| Formula | Symmetry | Functional | Calculated least direct gap [eV] | Calculated band gap with spin-orbit coupling [eV] |
|---|---|---|---|---|
| Au2GdO4 | C2/c, #15 | HSE06 hybrid DFT | 1.98 | 1.85 |